Simulation summary

When a (11-1)-oriented monoclinic Cu<sub>2</sub>Ga<sub>2</sub>TeS<sub>3</sub> surface (space group C2, no. 5) (terminated by CuGaTeS over Ga, from the bulk band edges) is calculated with DFT-r2SCAN, the ionization potential (IP) is 5.24 eV. We ran r²SCAN+rVV10 on a (001)-oriented orthorhombic In<sub>4</sub>AsP<sub>3</sub> surface (space group Amm2, no. 38) (terminated by half a plane of In over AsP, from the bulk band edges) and found that its ionization potential (IP) is 4.82 eV. When the (110) surface of CaGaO(BO3) (space group Ccc2) (ending in Ca over O and B, from the bulk band edges) is calculated with DFT-r2SCAN, the ionization potential (IP) is 5.95 eV. We ran r²SCAN+rVV10 on a (110)-oriented monoclinic C<sub>12</sub>H<sub>16</sub>CaK<sub>2</sub>N<sub>12</sub>O<sub>16</sub> surface (space group C2/m, no. 12) (terminated by 2 H over 2 O, from the bulk band edges) and found that its ionization potential (IP) is 6.76 eV. We ran DFT-r2SCAN on a (001)-oriented distorted antiperovskite Ca<sub>3</sub>AsN surface (terminated by 2 Ca over Ca, from the bulk band edges) and found that its ionization potential (IP) is 1.93 eV. We ran r²SCAN+rVV10 on a (10-11)-oriented trigonal intermetallic CaMg<sub>2</sub>Bi<sub>2</sub> surface (space group P-3m1, no. 164) (terminated by Mg over Bi, from the bulk band edges) and found that its ionization potential (IP) is 3.74 eV. When the (011) surface of YCuS2 (space group P212121) (ending in Cu over S, from the bulk band edges) is calculated with DFT-r2SCAN, the ionization potential (IP) is 5.48 eV. When a (010)-oriented triclinic C<sub>5</sub>H<sub>10</sub>N<sub>7</sub>NaO<sub>2</sub> surface (space group P-1, no. 2) (terminated by H (out of CH) over CN, H, half a plane of N, C, CH, H, N, H, C, C (out of CH) and H, from the bulk band edges) is calculated with DFT-HSE06, the ionization potential (IP) is 7.19 eV. We ran DFT-HSE06 on a (010)-oriented orthorhombic strontium zirconium oxide surface (space group Cmcm, no. 63) (terminated by Sr<sub>2</sub>O<sub>2</sub> over O, from the bulk band edges) and found that its ionization potential (IP) is 5.06 eV. When a (211)-oriented cubic K<sub>2</sub>Sn<sub>2</sub>O<sub>3</sub> surface (terminated by KSn (out of KSnO) over 2 O, from the bulk band edges) is calculated with DFT-r2SCAN, the ionization potential (IP) is 3.40 eV. When the (10-1) surface of Rb4Fe2O5 (space group C2/c) (ending in Rb over half a plane of O and Rb2Fe2O3, from the bulk band edges) is calculated with r²SCAN+U, the ionization potential (IP) is 3.36 eV. We ran r²SCAN+rVV10 on the (110) surface of Al2SeS2 (space group I41md) (ending in Al over half a plane of S and Se, from the bulk band edges) and found that its ionization potential (IP) is 6.18 eV. We ran r²SCAN+U on a (10-10)-oriented hexagonal ferric selenite surface (space group P6<sub>3</sub>/m, no. 176) (terminated by O over Se and 2 O, from the bulk band edges) and found that its ionization potential (IP) is 7.73 eV. When a (0001)-oriented hexagonal boron nitride surface (terminated by BN over BN, from the bulk band edges) is calculated with r²SCAN+rVV10, the ionization potential (IP) is 6.07 eV. We ran DFT-HSE06 on a (101)-oriented tetragonal BaGe<sub>2</sub>P<sub>2</sub> surface (space group P4<sub>2</sub>mc, no. 105) (terminated by 2 Ge over Ge and BaP<sub>2</sub>, from the bulk band edges) and found that its ionization potential (IP) is 4.61 eV. We ran r²SCAN+U on a (0001)-oriented rhombohedral SrNi<sub>2</sub>(AsO<sub>4</sub>)<sub>2</sub> surface (space group R-3, no. 148) (terminated by half a plane of Sr over O, from the bulk band edges) and found that its ionization potential (IP) is 5.78 eV. When a (001)-oriented scheelite-type barium molybdate surface (space group I4<sub>1</sub>/a, no. 88) (terminated by 2 O over BaMo, from the bulk band edges) is calculated with DFT-r2SCAN, the ionization potential (IP) is 7.28 eV. When the (001) surface of Cu2Sc2O5 (space group Pna21) (ending in half a plane of O over Cu, from the bulk band edges) is calculated with DFT-HSE06, the ionization potential (IP) is 7.06 eV. We ran DFT-HSE06 on the (010) surface of NaYGeO4 (space group Pnma) (ending in half a plane of Na over O, from the bulk band edges) and found that its ionization potential (IP) is 7.26 eV. We ran DFT-r2SCAN on the (110) surface of erlichmanite (osmium disulfide) (terminated by S over Os<sub>2</sub>S<sub>2</sub>, from the bulk band edges) and found that its ionization potential (IP) is 5.50 eV. When the (100) surface of MgO (space group Fm-3m) (ending in MgO over MgO, from the bulk band edges) is calculated with DFT-r2SCAN, the ionization potential (IP) is 5.44 eV. Experimentally, it has an ionisation energy of 6.7 eV (rock-salt, (100) face). We ran DFT-r2SCAN on a (10-4)-oriented monoclinic calcium pyroborate surface (space group P2<sub>1</sub>/c, no. 14) (terminated by O over 2 O, from the bulk band edges) and found that its ionization potential (IP) is 6.18 eV. We ran DFT-r2SCAN on the (001) surface of tetragonal barium palladium fluoride (BaPdF<sub>4</sub>) (space group I4/mcm, no. 140) (terminated by half a plane of Pd over 2 F, from the bulk band edges) and found that its ionization potential (IP) is 7.18 eV. We ran DFT-r2SCAN on a (30-1)-oriented monoclinic Cd<sub>2</sub>OS surface (space group Cm, no. 8) (terminated by 2 Cd over CdO<sub>2</sub>S<sub>2</sub>, from the bulk band edges) and found that its ionization potential (IP) is 5.83 eV.